{"formula": "stannic oxide", "sg": "No. 62", "xc": "r2SCAN", "b-axis hole effective mass [m₀]": 7.2, "mh* along a [m₀]": 7.3, "c-axis hole mass mh,c [m₀]": 22}
{"formula": "C17H10ClN3O2", "sg": "No. 2", "xc": "r2SCAN+rVV10", "hole effective mass at 8 degrees from the direction perpendicular to the ab plane [m₀]": 6.8, "effective mass of holes at 3° to the b-axis [m₀]": 11}
{"formula": "Cs3MnF7", "sg": "P4/mbm", "xc": "r2SCAN+U", "hole effective mass in the ab plane [m₀]": 2.1, "c-axis hole mass mh,c [m₀]": 42}
{"formula": "CsTiP2O7", "sg": "No. 14", "xc": "r2SCAN+U", "b-axis hole effective mass [m₀]": 7.6}
{"formula": "VSe2F5", "sg": "No. 2", "xc": "r2SCAN+U+rVV10", "mh* (5° from a) [m₀]": 0.24, "hole effective mass at 12° from the normal to the ac plane [m₀]": 5.9, "hole effective mass at 9 degrees from the direction perpendicular to the ab plane [m₀]": 29}
{"formula": "RbLiSiF6", "sg": "No. 149", "xc": "r2SCAN", "hole effective mass in the ab plane [m₀]": 35, "c-axis hole mass mh,c [m₀]": 42}
{"formula": "Sc11Nb3O24", "sg": "No. 1", "xc": "r2SCAN", "effective mass of holes in the [110] direction [m₀]": 4.4, "effective mass of holes in the [1−10] direction [m₀]": 34}
{"formula": "C8H10N14O4", "sg": "No. 2", "xc": "r2SCAN+rVV10", "hole effective mass at 19° from the a* axis [m₀]": 1.1, "effective hole mass 26° away from the [011] direction [m₀]": 2.6, "effective hole mass 9° away from the [11−1] direction [m₀]": 7.5}